Task: estimate the HSE result for a Ga vacancy near the interface of SiO2 on GaN(1-100) (0.6 Å into the GaN from interface 2, at a site bonded to 3 N + 1 O) (remark: one site in one model; one charge is only metastable; includes a wider rearrangement of the stack; not converged with the cell's size; this method missed its lab check).
Answer: transition level above valence band of GaN (0/-1) 3.36 eV, transition level below conduction band of GaN (0/-1) -0.15 eV, transition level above valence band of amorphous SiO2 (0/-1) 4.63 eV and transition level below conduction band of amorphous SiO2 (0/-1) 2.84 eV

Q: What does r²SCAN give for an O vacancy with 2 N in place of 2 O beside it near the interface of Al2SiO5 on GaN(0001) (0.8 Å into the amorphous Al2SiO5 from interface 1, the Ga face, (0001), of GaN against Al2SiO5) (remark: one site in one model; involves a charge at which two N have bonded as N2 or its anion; the defect moves or rebonds away from this site; includes a wider rearrangement of the stack; an unsure charge correction; the same calculation in HSE06 missed its lab check)?
A: The transition level above valence band of GaN (+4/+3) is 0.34 eV.

Q: What does HISS give for Mg_Ga near the Al2O3/GaN(0001) interface (depth 3.5 Å in the GaN, Ga-polar (0001) face against Al2O3, interface 1) (remark: one site in one model; a metastable level in HSE06; the same calculation in HSE06 missed its lab check)?
A: The transition level above valence band of GaN (0/-1) is 0.66 eV.